Calculations on HfCl4 adsorbed on a full inhibitor layer of 3-hexyne (bound by hexyne → C6H9* + ½ H2; 3.3 per nm²) on bare Mo(110) (1.54 nm² cell, gas at 10 Pa) with transition-state theory on r2SCAN+rVV10 (remark: not checked against measurements; with estimated vibrations) yield a log₁₀ of the equilibrium fractional surface coverage of the undissociated molecule at 250 °C, reactions excluded of -8.4.

Calculations on a surface Hf atom (bonded to 6 O, and to O of the adsorbate; 1.1 Å below the adsorbate-free surface's top heavy atom) beside the adsorbed product of the step O-H* + MoO2Cl2 → O-MoO2Cl* + HCl on hydroxyl-covered monoclinic HfO2(001) with a bridging OH density of 7.6 × 10¹⁴ cm⁻² (coverage 0.95 per nm²) with r2SCAN on r2SCAN+rVV10 geometries (remark: the product may have lower forms) yield a net Bader charge of the hafnium atom in the ground state of 2.65 e and a Bader charge of Hf with the core hole (hole charge included) of 2.80 e.

Calculations on a lone Ni adatom on an octahedrally coordinated (1T) HfS2 monolayer (unreacted with the surface) with rev-vdW-DF2 (remark: the same calculation in r2SCAN+rVV10 missed its lab check; the program warned about an electronic state) yield an E_b = E_slab + E_atom − E_slab+atom of 4.44 eV.

Calculations on the bond scission of adsorbed CF3C(O)2CHC(O)CF(O)O that gives CF3C(O)2CHC(O)CFO* and O* on copper (111) with optB88-vdW//rev-vdW-DF2 (remark: the same calculation in rev-vdW-DF2 missed its lab check) yield a reaction barrier measured from the adsorbed reactant of 0.08 eV.

With r2SCAN-D4/SMD//B3LYP-D4, we obtain for Si-Ge hydrolysis aided by F⁻ (aqueous, SiGe modeled as the cluster Si(GeH3)(OH)2-GeH3) (3 further explicit waters, etchant at 1 mol/L, direct path with no adduct) (remark: this method missed its lab check; the change with temperature is unreliable; ωB97M-V's barriers for Ge and SiGe are far above those from measured etch rates) a decadic logarithm of the Eyring–Polanyi rate per bond in s⁻¹ at 80 °C with etchant at 1 mol dm⁻³ of 3.4.

Calculations on anatase TiO2(101) with 5.2 HF per nm² adsorbed on the clean surface (1.16 nm² cell) with HSE06//r2SCAN+rVV10 yield a valence band edge of the slab, referenced to the vacuum level of -8.67 eV and a LUMO level of the slab relative to vacuum of -4.80 eV.

With LAK on r2SCAN geometries, we obtain for an O atom (bonded to 2 In and 1 Ga; 3.87 Å from the defect) at interstitial H (charge -1; as a hydroxyl; nearest metals Ga at 2.4 Å, Ga at 2.5 Å, In at 2.6 Å, Zn at 3.0 Å and In at 3.1 Å) in amorphous In-Ga-Zn-O (In:Ga:Zn = 5:1:3) (remark: such values missed their lab check; a learned potential made the glass; it may ionize in a larger cell; metals trap two of the electrons, and in HSE06 such forms are almost never as stable as charge +1; includes a lasting rearrangement of the glass) a C_Q (e²qQ/h) of ¹⁷O of 3.60 MHz.

With r2SCAN-D4//PBE0-D3(BJ), we obtain for the gas-phase reaction InCl2(NSi2H6) → InCl2 + NSi2H6 (NSi2H6: disilylamido) (remark: not checked against measurements) a BDE at 298 K of 284.1 kJ/mol.

With LC-ωPBE-D3(BJ)/SMD//B3LYP-D4, we obtain for Si-O hydrolysis aided by F⁻ (aqueous, SiO2 modeled as the cluster Si(OSiH3)2(OH)-OSiH3) (3 further explicit waters, etchant at 1 mol/L, associative path) (remark: this method missed its lab check) a free energy of activation ΔG_act (25 °C, max. rise from reactants or any prior minimum) of 72.8 kJ/mol and a decadic logarithm of the Eyring–Polanyi rate per bond in s⁻¹ at 25 °C with etchant at 1 mol dm⁻³ of 0.0.

With HSE06, we obtain for a Hf0.5Zr0.5O2/SiO2 stack on a (001)-oriented silicon substrate, with SiO2 next to the silicon (interface 3, the second interface of SiO2 with Hf0.5Zr0.5O2) (remark: one small model of the interface; this method missed its lab check) a hole barrier from the VBM of amorphous SiO2 to the VBM of amorphous Hf0.5Zr0.5O2 (valence band offset) of -0.57 eV and a ΔE_C = E_C(a-Hf0.5Zr0.5O2) − E_C(a-SiO2) of -1.59 eV.

Calculations on a GaS/CuInP2S6 heterostructure (monolayer on polar monolayer) (√3×√3 on 1×1 cells, rotated by 30°, the polar layer strained to fit, the polar layer's dipole away from GaS, which lies on its side without the Cu) with optB86b-vdW (remark: not checked against measurements) yield a layer-layer binding energy of 19.04 meV/Å^2, an interlayer separation measured between the facing planes of atoms of 3.150 Å and an electrostatic potential step ΔV (upper minus lower vacuum) of -0.413 V.

With ωB97M-V//ωB97X-D3(BJ), we obtain for the gas-phase dissociative ionization e⁻ + AlMe(SMe) → Al(SMe)⁺ + CH3 + 2 e⁻ (remark: not checked against measurements) a thermochemical threshold at 0 K of 9.84 eV.

Calculations on Gd on Si's site in 4H-SiC (P63mc) (on the 2a site with 4 C neighbours at a mean 1.88 Å) with HSE06 (remark: not checked against measurements) yield a full width at half maximum of the emission band at 300 K for electron capture at charge 0 of 0.49 eV.

With HSE06 (partly with r2SCAN force constants) + T-matrix and Boltzmann transport, we obtain for a substitutional lanthanum impurity at the aluminum site in 2H-aluminium nitride (neutral, 1e20 defects/cm³, averaged over directions) (remark: the same calculation in r2SCAN missed its lab check; from a small supercell, whose images affect the defect strongly) a κ_ph at 300 K for a 20 nm phonon-boundary scattering length of 27.7 W/mK, a κ_ph at 300 K for a 100 nm phonon-boundary scattering length of 54.8 W/mK and a κ_ph at 300 K for a 1000 nm phonon-boundary scattering length of 78.2 W/mK.

With HSE06, we obtain for vanadium at a substitutional site in diamond cubic elemental silicon (charge -1, spin 1, about Td symmetry, nucleus: Si with 3 Si at 2.34 Å and 1 V at 2.45 Å, 2.45 Å from the atom with the most spin, mean of 4 alike) a Voronoi spin population of the atom of -0.042 electrons, a l = 0 projected spin population in the atom's PAW sphere of -0.011 electrons, a p contribution to the site's PAW-sphere spin magnetisation of -0.032 electrons and an atomic d spin population ρ_d (PAW sphere) of 0.007 electrons.

Calculations on the reaction O-H* + Si2H6 → O-SiH2(SiH3)* + H2 (first ligand exchange) on SiO2 (amorphous, OH coverage 4.1 nm⁻²) (1.45 nm² cell) with HSE06-D3(BJ)//r2SCAN+rVV10 (remark: not checked against measurements; one patch of a glass that a learned potential made) yield an adsorption energy prior to reaction (negative values indicate binding) of -0.66 eV, an overall reaction energy ΔE (isolated reactants → isolated products) of -1.01 eV, an energy of the separated products relative to the separated reactants for the best site identified of -1.08 eV, a reaction energy from isolated reactants to adsorbed products (before desorption) of -1.07 eV and a ΔE for desorption of the volatile product of 0.06 eV.

Calculations on F⁻ attack on SiH3-Br in water with cleavage of the Si–Br bond (3 further explicit waters, etchant at 1 mol/L, associative path) with ωB97M-V/C-PCM//B3LYP-D4 (remark: this method missed its lab check) yield a relative Gibbs energy of the pre-reactive complex (25 °C, separated reactants as zero) of 33.8 kJ/mol, a free energy of the adduct intermediate relative to the isolated reactants at 25 °C of -55.6 kJ/mol and a G(product complex) − G(separated reactants) at 25 °C of -70.6 kJ/mol.

With r2SCAN+rVV10, we obtain for an unsupported ZnO(110) film (NaCl structure, Fm-3m, 12 cation layers) (bare) (remark: not checked against measurements) a γ_surf (mean of both faces) of 2.02 J m⁻², a relative energy (bulk P63mc wurtzite taken as zero) of 417.4 meV per cation, an energy of the crystal that it was cut from relative to the bulk wurtzite (P63mc) phase of 148.0 meV per cation and an absolute vacuum-level difference between the two surfaces of 0.00 eV.

With r²SCAN, we obtain for S replacing Ni at the (110) twin boundary in NiSi with the MnP structure (substituting for Ni 1.6 Å from the boundary plane, one solute atom per 0.68 nm²) (remark: not checked against measurements) an E_seg relative to a substitutional site in bulk NiSi (negative if bound) of -0.35 eV.

With scalar-relativistic ωB97M-V, we obtain for a pair of neutral Cl and Mn atoms in vacuum (lowest electronic state found, relative to the separate atoms) (remark: not checked against measurements) a potential energy of interaction with the atoms 1.8 Å apart of -1.644 eV and a potential energy of interaction with the atoms 2 Å apart of -2.942 eV.

Calculations on the reaction of adsorbed Mo(NH3)Cl to form adsorbed Mo(HCl)(NH2) at the molybdenum/nitrogen-terminated (001) face of beta-phase Mo2N with optB88-vdW//rev-vdW-DF2 (remark: the same calculation in rev-vdW-DF2 missed its lab check; only an estimate, as no saddle converged) yield a reaction barrier measured from the adsorbed reactant of 2.06 eV.

With r2SCAN+rVV10 on rev-vdW-DF2 geometries, we obtain for an ordered monolayer of the phosphonic acid C11H25O3P (R-PO(OH)2 → RPO3H* + ½ H2, R = undecyl) on clean Co(0001) (4.76 molecules per nm², 1 per cell) (remark: not checked against measurements; uncertain by about 0.2 μB) a Δμ_spin of the ferromagnetic slab (coated − uncoated) of 0.3 μB per molecule.

Calculations on an extra Na atom in phosphosilicate glass with one P to eight Si (charge +1, mean over cells) with DD-PBE0 on r2SCAN geometries (remark: not checked against measurements; the glass is a bond-switching model) yield a barrier for 10 Å migration out of its deepest site of 0.95 eV.

Calculations on the reaction in which water breaks the Si-H bond of aqueous SiH2F-H (3 further explicit waters, in pure water, associative path) with ωB97M-V/SMD//B3LYP-D4 (remark: this method missed its lab check; no saddle was found, so a constrained structure stands in for it; in ωB97M-V/SMD it lies below a neighboring minimum, so is no barrier from that side) yield a Gibbs free energy change at 25 °C from the separated reactants to transition state 1 (Si-O bond-forming step) of 18.6 kJ/mol.